Simulation summary

1. model SiOCH: methylated a-SiO₂, 2.8 Si-CH₃ nm⁻², 1.4 OH nm⁻², reaction O-H* + Ru(EtCp)(dmpd) → O-Ru(EtCp)* + Hdmpd (Ru(EtCp)(dmpd) = (2,4-dimethylpentadienyl)(ethylcyclopentadienyl)ruthenium) at a full inhibitor layer of bis(dimethylamino)dimethylsilane (bound by SiMe2(NMe2)2 + H* → SiC4H12N* + C2H7N; 0.7 per nm²), 1.45 nm² cell, gas at 10 Pa: transition-state theory on optB88-vdW//r2SCAN+rVV10 (remark: not checked against measurements; from a constrained structure, not a true saddle; one patch of a glass that a learned potential made; the slab may have a lower form; the top may be a constrained point on the way into the layer; with estimated vibrations) lg(r_net / s⁻¹) per site, competing pathways excluded, T = 150 °C -13.4, lg(r_net / s⁻¹) per site, competing pathways excluded, T = 250 °C -10.4, lg(r_net / s⁻¹) per site, competing pathways excluded, T = 350 °C -8.2
2. amorphous Si3N4 with 4.3 F and 4.3 NH per nm², reaction MoCl5 → MoCl4* + Cl* (opening one of the surface's Si-N bonds), 1.16 nm² cell, gas at 10 Pa: transition-state theory on HSE06-D3(BJ)//r2SCAN+rVV10 (remark: r2SCAN+rVV10 missed its lab check on sticking probabilities; its edge-sharing tetrahedra may be unusually reactive; one patch of a glass that a learned potential made; the product can fall back, so it assumes a further step that takes 1 s; the slab has a lower form; with estimated vibrations) lg(r_net / s⁻¹) per site, competing pathways excluded, T = 150 °C -0.6, lg(r_net / s⁻¹) per site, competing pathways excluded, T = 250 °C -3.1, lg(r_net / s⁻¹) per site, competing pathways excluded, T = 350 °C -4.8, lg(r_net / s⁻¹) per site, competing pathways excluded, T = 450 °C -6.0